Calculated properties

When a native Te interstitial in zinc-blende CdTe (net spin 0 μB at charge +2 and 1 μB at charge +1) is calculated with DD-r2SCAN (remark: the same atoms are lower as another defect; from an extrapolated curve; such values missed their lab check), the relaxation energy (charge +2, from the geometry of charge +1) is 1.09 eV.

When the gas-phase dissociative electron attachment e⁻ + SnCl2(OEt) → SnCl(OEt) + Cl⁻ is calculated with CCSD(T)//ωB97X-D3(BJ) (remark: not checked against measurements), the thermochemical threshold energy at 0 K is -1.80 eV.

When the reaction CH3CCHNCH3* → CH3NCHCCH2* + H* on Al/Cu-terminated θ-CuAl2(101) is calculated with r2SCAN+rVV10//rev-vdW-DF2 (remark: the same calculation in rev-vdW-DF2 missed its lab check; the surface itself rearranges), the activation barrier from the adsorbed reactant is 1.33 eV.

We ran PBEsol on rescaled r2SCAN geometries on a substrate-free layer, 2.29 nm thick, parallel to the (100) plane of ZrN (space group Fm-3m) (10 atomic layers, 300 K, current along [011]) (remark: not checked against measurements) and found that its ballistic conductance per width is 31.3 G₀/nm, its ballistic conductance per cross-sectional area is 1.07 ×10¹⁵ S/m², its ratio to the bulk's ballistic conductance per area is 0.932 and its ratio to the bulk's conductivity (at the same constant relaxation time) is 0.843.

When the band of the Ga-O stretch of OH bonded to Ga (one mode per cell) at the reacting site after the step O-MoO2Cl* + H2O → O-MoO2(OH)* + HCl (earlier: MoO2Cl2 binds at O-H and loses Cl as HCl) on a-InGaZnO4 with 6.9 surface OH sites per nm² (1.2 nm² cell) is calculated with rev-vdW-DF2 (remark: one small patch, and a learned potential made the glass; the product may have lower forms), the mean length of the stretching bonds is 1.878 Å.

When (0001)-oriented wurtzite-type Ga0.67Sc0.33N between Zr-terminated ZrB2(0001) electrodes at zero bias (8 cation planes thick, ordered alloy with zigzag chains of the rarer cation, AlB2-type ZrB2 strained to fit the film, single domain) is calculated with PBEsol on r2SCAN+rVV10 geometries (remark: the same calculation in HSE06 missed its lab check; an interface reacted; carriers spilled into the film in r2SCAN+rVV10, so barriers and fields reflect a pinned band edge, not the interface), the electron barrier (interface that the polarization points away from) is -0.32 eV, the electron barrier (interface that the polarization points toward) is 1.40 eV, the hole barrier (interface that the polarization points away from) is 3.36 eV and the hole barrier (interface that the polarization points toward) is 1.65 eV.

We ran PBE0-D3(BJ)/SMD//B3LYP-D4 with 12 explicit outer waters on the complex formation step Ge(H2O)4²⁺ + F⁻ ⇄ GeF(H2O)2⁺ + 2 H2O in aqueous medium (remark: the same calculation in ωB97M-V/SMD missed its lab check; the method's mean absolute error on like measurements is 3.3 log units) and found that its log10 of the binding constant at 25 °C is 8.9.

We ran HISS on a substitutional chlorine impurity (Cl_O) in amorphous In-Ga-Zn-O of composition In:Ga:Zn = 1:3:2 (at an O site originally bonded to Ga at 1.79 Å, Zn at 1.94 Å, Zn at 2.10 Å, In at 2.41 Å) (remark: a learned potential made the glass; not checked against measurements; one site in one model; includes a lasting rearrangement of the glass) and found that its Fermi level, counted upwards from the conduction band minimum, at which the ion takes two electrons and parts into a neutral O vacancy and a distant ion (charge +1) is -0.72 eV.

We ran HSE06-D3(BJ)//r2SCAN+rVV10 on the reaction O-H* + O-Hf(OtBu)3* → (O)2Hf(OtBu)2* + tBuOH (later ligand exchange; following O-H* + Hf(OtBu)4 → O-Hf(OtBu)3* + tBuOH; the grafted Hf is bonded to two O of the surface) on hydroxylated monoclinic HfO2(-111) with 2.3 terminal and 2.3 bridging OH/nm² (1.31 nm² cell) (remark: r2SCAN+rVV10 missed its lab check on barriers; a higher saddle may lie on the way; a lower path may exist; may be largely strain; other bonds change too; the saddle may be that of another motion) and found that its overall barrier (largest rise from any state to a later one, desorption included) is 2.19 eV.

When a complex of an interstitial O atom and an Al vacancy in Al3Nb (space group I4/mmm) (vacancy on the 4d Al site, D022 structure) is calculated with r2SCAN + defect scattering theory (remark: not checked against measurements; only the initial slope, as a whole at.% may add far less), the residual resistivity in the dilute limit (averaged over directions) is 196 μΩ cm per at.%, the residual resistivity in the dilute limit (along a) is 82.9 μΩ cm per at.% and the residual resistivity in the dilute limit (along c) is 423 μΩ cm per at.%.

When Hf0.75Zr0.25O2:Ca (Pca2₁, 6.25% cation-site substitution, 3.12% of O sites vacant for charge balance) (stress-free, one quasi-random Hf23Zr7Ca2O62 cell, single domain, axis 1 the long one and 3 along the polarization as counted from fluorite) is calculated with r2SCAN+rVV10, the clamped-ion piezoelectric constant e33 is 0.54 C/m², the internal-strain part of the piezoelectric constant e33 is -1.76 C/m² and the clamped-ion elastic constant C33 is 426 GPa.

When Sc at the Si position in 4H-SiC (space group P63mc) (4H polytype, charge 0, spin 1/2, on the quasi-cubic site of Si, about Cs symmetry, nucleus: Si with 4 C at 1.86 to 1.89 Å, 4.5 Å from the atom with the most spin, mean of 2 alike) is calculated with DD-PBE0 on HSE06 geometries (remark: rough, as it's sensitive to the k-mesh; the isotropic part lacks core polarization), the isotropic ²⁹Si hyperfine coupling a is 1.89 MHz and the axial ²⁹Si hyperfine coupling b (A∥ = a + 2b) is -2.47 MHz.

When Rh on Si's site in zinc-blende GeSi (space group F-43m) (ordered model, neutral, 1 unpaired electron, 1e20 defects/cm³) is calculated with PBEsol (partly with r2SCAN force constants) + T-matrix and Boltzmann transport (remark: the same calculation in r2SCAN missed its lab check; leaves out scattering by the defect's spin or reorientation; rough, as its electronic state depends on the k-points; the real, disordered material conducts heat much less well), the lattice thermal conductivity at 300 K (with only the defect's mass change) is 60.4 W/(m K) and the lattice thermal conductivity at 300 K (with only the defect's force-constant change) is 30.5 W/(m K).

We ran PBEsol with a finer k-mesh on r2SCAN+rVV10 geometries on (001)-oriented polar orthorhombic Hf0.5Zr0.5O2 (space group Pca2_1) between short-circuited (0001)-oriented hafnium electrodes (8 cation planes thick, ordered alloy, hcp Hf strained to fit the film, abrupt single-domain model, polarization counted from cubic fluorite, polarized from bottom to top, with one O moved from the film's outermost layer into the electrode at the top interface, one per 79 Å², neutral cell) (remark: the same calculation in r2SCAN+rVV10 missed its lab check; the electrode is strained by up to 5.1%) and found that its energy to move that O into the electrode is -0.53 eV.

We ran HSE06 ΔSCF on r2SCAN geometries on a complex of Al at the Si position and Al at the Si position in hafnon (HfSiO4) (charge 0, atom: Hf with 7 O at 2.04 to 2.19 Å, 3.2 Å from the defect) (remark: such values missed their lab check, which had only other elements; the frozen core may make Hf's shifts 10 to 20% too large) and found that its core-level Hf 4f binding-energy shift (relative to the perfect crystal) is 0.06 eV.

When the band of the antisymmetric Mo-O stretch of O bonded to Mo and Rh (one mode per cell) at the reacting site before the step MoO2Cl* → MoO2* + Cl* (earlier: MoO2Cl2 dissociates at its bond to Cl) on clean Rh(111) surface (1.0 nm² cell) is calculated with DFT (PBEsol) (remark: not checked against measurements), the infrared intensity (per cell, field normal to the surface) is 0.0 km/mol.

We ran DD-r2SCAN on a complex of a substitutional Al atom and an interstitial Fe atom in diamond cubic Si (space group Fd-3m) (net spin 4 μB at charge +1 and 3 μB at charge 0) (remark: such values missed their lab check) and found that its emission width at 0 K (electron capture at charge +1) is 0.10 eV.

We ran HSE06 on r2SCAN geometries on manganese interstitial in amorphous HfSiO4 (charge +1, Fermi level at mid-gap, mean over cells' lowest sites) (remark: not checked against measurements; a learned potential made the glass; charge or spin leaves the guest in some cells) and found that its solution energy (against a free Mn atom) is -2.59 eV.

When the band of the antisymmetric N-H stretch of weakly hydrogen-bonded NH2 bonded to Hf and Si (one mode per cell) at the reacting site after the step N-H* + HfCl4 → N-HfCl3* + HCl on α-cristobalite SiO2(101) with 4.9 NH2 per nm² (1.6 nm² cell) is calculated with rev-vdW-DF2 (remark: not checked against measurements; one of several forms of this termination; the product may have lower forms), the infrared intensity (per cell, field normal to the surface) is 8.1 km/mol.

We ran DD-r2SCAN on Ta at the Ge position in rutile GeO2 (space group P42/mnm) (in its lowest form at each charge) (remark: not checked against measurements) and found that its transition level above valence band (+1/0) is 4.25 eV, its pressure coefficient of the transition level's height above the valence band (+1/0) is 5 meV/GPa and its pressure coefficient of the transition level's depth below the conduction band (+1/0) is 47 meV/GPa.

When an unsupported 6-cation-layer Hf0.5Zr0.5O2 (101) slab cleaved from the tetragonal P42/nmc phase (indexed on a 3.6 × 3.6 × 5.2 Å cell, Hf and Zr in alternate planes, bare, doped with 2 Nd for Hf and 1 O vacancy per 45 Å² cell, dopants in the middle layers) is calculated with r2SCAN+rVV10 (remark: not checked against measurements; includes the doped film's leaving its phase), the mean effective coordination number of Nd is 7.7, the mean bond length of Nd is 2.417 Å, the mean Bader charge of Nd is 2.19 e, the shortest distance from Nd to Nd is 3.68 Å, the shortest distance from Nd to O vacancy is 4.03 Å and the mean change in the bond vectors far from the dopants is 0.51 Å.

When gaseous TiCl3(OPh) (name: trichloro(phenoxo)titanium) is calculated with binary-encounter-Bethe (BEB) theory on G0W0 levels//ωB97X-D3(BJ) (remark: not checked against measurements), the total electron-impact ionization cross section at 10 eV is 0.147 Å², the total electron-impact ionization cross section at 12 eV is 0.859 Å², the total electron-impact ionization cross section at 15 eV is 4.09 Å², the total electron-impact ionization cross section at 20 eV is 10.5 Å², the total electron-impact ionization cross section at 30 eV is 19.5 Å² and the total electron-impact ionization cross section at 50 eV is 26.7 Å².

We ran HSE06 ΔSCF on r2SCAN+rVV10 geometries on an O atom (in CH3O; bonded to C, and to Al of the surface; accepting an H bond from O) of reacted MeOH (split into CH3O (on Al) and H (on O)) on pristine am-Al2O3 surface (coverage 0.90 per nm²) (remark: not checked against measurements; one small patch, and a learned potential made the glass; other products may be lower) and found that its core-level O 1s binding-energy shift (relative to O bonded to H and C in gaseous MeOH) is -1.86 eV.

When CH2C(C)C(C)CH2* → 2 CH2CC* on Al/Ru-terminated RuAl(110) is calculated with RPBE//rev-vdW-DF2 (remark: not checked against measurements), the reaction energy (each species adsorbed separately) is 0.47 eV.